| compound | case | method | remark | result |
|---|---|---|---|---|
| fluorinated rutile SnO2(110), with 4.7 terminal F and 4.7 bridging F per nm², after adsorbing 3.1 HF per nm² | 1.29 nm² cell | r²SCAN+rVV10 | a rebuilt layer, which a real surface needn't reach; from a provisional projection; sensitive to the slab's thickness | mean ICOHP of the intact back bonds to F before the modification (lifted surface Sn bonded to 4 F of the added atoms) -3.74 eV; mean ICOHP of the intact back bonds to F after the modification (lifted surface Sn bonded to 4 F of the added atoms) -3.04 eV |
| MgO(111) pre-fluorinated to 13.1 bridging F/nm², with 6.6 O/nm² subsequently replaced at 2 F per O | lateral cell area of 0.92 nm² | r²SCAN+rVV10 | a rebuilt layer, which a real surface needn't reach; from a provisional projection | mean ICOHP of the intact back bonds to F before the modification (lifted surface Mg bonded to 2 F of the added atoms) -1.32 eV; mean ICOHP of the intact back bonds to F after the modification (lifted surface Mg bonded to 2 F of the added atoms) -1.15 eV |